Calculated properties

r2SCAN gives Cu2CaGe2 [P4/nmm] a bare plasma frequency ωpl of 5.94 eV, an rms electron group velocity at EF of 8.15 ×10⁵ m/s, a resistivity–mean free path product (ρλ) of 11.7 ×10⁻¹⁶ Ω m², a ħω_p,min of 5.33 eV, a plasma frequency along the direction where it is highest of 6.23 eV and a resistivity × MFP along the best axis of 10.5 ×10⁻¹⁶ Ω m².

r2SCAN predicts that AlAu4Sc2La [R-3m] has an average Bader volume per La atom of 23.2 Å3, an average Bader volume per Sc atom of 11.1 Å3, an average Bader volume per Au atom of 28.4 Å3 and an average Bader volume per Al atom of 10.4 Å3.

r2SCAN gives Rh2Fe [I41/amd] a net magnetic moment μ of 0.00 μB/atom.

r2SCAN predicts that Zr5NbRu6 [Immm] has a bare Drude plasma energy of 4.45 eV, a minimum principal-axis bare plasma energy ħω_p,min of 4.33 eV, a lowest plasmon energy ħω_pl of 11.69 eV, a solar absorptance of an opaque sample of 44 %, a daylight transmittance of a 10 nm film of 19 % and a hyperbolic spectral bandwidth Δ(ħω) of 0.00 eV.

r2SCAN+rVV10 gives C6H4Cl2CuN2 [P21/c] a hole effective mass along a of 1.1 m_e.

r2SCAN shifted to the HSE06 gap predicts that V2Sr3S8 [R-3m] has a long-wavelength refractive index of 2.66, an optical permittivity ε_opt of 7.05, a refractive index at 589 nm of 3.43, an optical birefringence (λ → ∞) of 0.073, an optical birefringence at 589 nm of 0.547 and an optical absorption edge at 1 μm⁻¹ (direct transitions only) of 2.10 eV.

r2SCAN gives Ca3Zn2Ga3 [Cmcm] a lightness (L*) of 81, a CIELAB a* (+ red, − green) of 1, a yellowness (b*) of 2 and a CIELAB chroma of 2.

r2SCAN gives Cr2Cs2O7 [P-1] an average Bader volume per Cs atom of 35.8 Å3, an average Bader volume per Cr atom of 7.5 Å3 and an average Bader volume per O atom of 18.9 Å3.